First-principles data

* CuAl (space group C2/m), Cl at a vacancy of Cu near Cu on Al's site, single substitution at one Al site, Wyckoff 2d, lattice angle β = 125°: RPBE (remark: not checked against measurements) formation energy relative to that of off-center Cl on Al's site, at the 2d Al site -0.21 eV